First-principles data

## Ca2Ir2In intermetallic (C2/c, monoclinic)
DFT-r2SCAN results
volume: 22 Å³ per atom

## magnesium manganese chromium nitride (MgMn2CrN4) (Pmn2_1, orthorhombic)
DFT-r2SCAN results
volume: 12 Å³ per atom

## TaW4Ge4 (I4/m)
DFT-r2SCAN results
volume: 17 Å³ per atom

## Sc2TaPt5 (P4/mmm)
DFT-PBE results
volume: 17 Å³ per atom